First-principles data

| compound | space group | system | theory | remark | result |
|---|---|---|---|---|---|
| LiTiF5 | C2/c | Mg on Li's site | r2SCAN with HSE06 band edges | further charges may be stable | ZPL (h⁺ capture at q = 0) 4.34 eV; relaxation energy E_rel (hole capture, initial charge 0) 1.57 eV; ⟨ħω⟩ (h⁺ capture, initial q = 0) 70 meV; lower bound on the electron–phonon coupling strength (Huang–Rhys S) for hole capture at defect charge 0 22.5; classical NMP hole-capture barrier (initial charge state 0) 1.22 eV; luminescence band maximum for radiative capture of a hole by the defect with charge 0 2.77 eV |
| RuSi4P4 | P1 | V_Si, 1a (0.84, 0.97, 0.69) | r2SCAN with HSE06 band edges | further charges may be stable | ZPL (h⁺ capture at q = -1) 1.16 eV; relaxation energy E_rel (hole capture, initial charge -1) 0.20 eV; ⟨ħω⟩ (h⁺ capture, initial q = -1) 33 meV; lower bound on the electron–phonon coupling strength (Huang–Rhys S) for hole capture at defect charge -1 5.9; classical NMP hole-capture barrier (initial charge state -1) 1.18 eV; luminescence band maximum for radiative capture of a hole by the defect with charge -1 0.96 eV |
| beta-RuP4 | - | O_P, Wyckoff site 2i, x = 0.27, y = 0.43, z = 0.45 | r2SCAN with HSE06 band edges | - | ZPL (h⁺ capture at q = 0) 1.07 eV; relaxation energy E_rel (hole capture, initial charge 0) 0.08 eV; luminescence band maximum for radiative capture of a hole by the defect with charge 0 0.99 eV; emission linewidth at 300 K for hole capture by the 0 charge state 0.15 eV |
| SnZn2SiAs4 | I-4 | V_Sn | r2SCAN with HSE06 band edges | further charges may be stable | ZPL (h⁺ capture at q = -3) 0.80 eV; relaxation energy E_rel (hole capture, initial charge -3) 0.12 eV; ⟨ħω⟩ (h⁺ capture, initial q = -3) 23 meV; lower bound on the electron–phonon coupling strength (Huang–Rhys S) for hole capture at defect charge -3 5.3; classical NMP hole-capture barrier (initial charge state -3) 0.94 eV; luminescence band maximum for radiative capture of a hole by the defect with charge -3 0.68 eV |